At the r2SCANh level, 10H-SiC (space group P3m1) shows an enthalpy of formation of -0.32 eV/atom. As measured, SiC (β, F-43m) has a formation enthalpy of -65 kJ/mol, or -0.337 eV/atom (298.15 K).

At the Boltzmann equation in the hybrid HSE06 level, Ni2O3 (space group C2/m, #12) (temperature: 300) shows a HSE06-BTE average phonon linewidth normalized by frequency at 300 K of 0.92 % and a wave-like tunneling fraction of κ_L at 300 K from the Boltzmann transport equation with HSE06 of 0.91 %.

At the r2SCAN+rVV10 level, BiScTe (space group P4/nmm) shows a ħω_p,a of 5.76 eV, an unscreened plasma frequency along b of 5.76 eV, a plasma frequency for light polarized along c of 1.85 eV and a maximum plasma frequency over all directions of 5.76 eV.

At the linear response in r2SCAN level, Zr5N4 (space group Cmmm, #65) shows a λ of 0.99.

According to r2SCAN+rVV10, Ta2SbAs (space group P-6m2) has a K_0 of 166 GPa.

According to r2SCAN, intrinsic part, bands filled at 300 K, ThBiSb (space group P4/nmm, #129) has a r2SCAN SHC of 164 ħ/e S/cm and an unconventional spin Hall conductivity (r²SCAN, spin polarisation along the spin flow) of 196 ħ/e S/cm.

According to r2SCAN, for the best-conducting or the mean polarisation, NaMo3Te3 (space group P63/m, #176) has an interband onset energy (interband ε₂ = 1, best-conducting or average polarisation) of 1.28 eV and an E_pl of the lowest plasmon mode (best-conducting or average polarization) of 0.65 eV.

At the r2SCAN meta-GGA level, the (20-1) surface plane of Sc2InS4 (space group C2/m, #12) shows an ionization potential of 5.58 eV.

At the Meep, on r2SCAN level, Y3Zn2Al2Ge4As (space group P2/m, #10) shows a wire-grid polarisation extinction ratio for 365 nm light of 40.3 dB and a WGP transmittance at 365 nm of 63 %.

At the r2SCAN meta-GGA level, Sc2SnS5 (space group C2/m) shows an average volume per atom of 23.0 Å³ per atom.

According to r2SCAN meta-GGA, K3Sr2P (space group R-3m, #166) has an average volume per atom of 57.0 Å³ per atom.

According to r2SCAN+rVV10, the (130) surface plane of Li2Sr3Ge3 (space group Cmcm, #63) has a surface energy γ of 0.76 J/m2.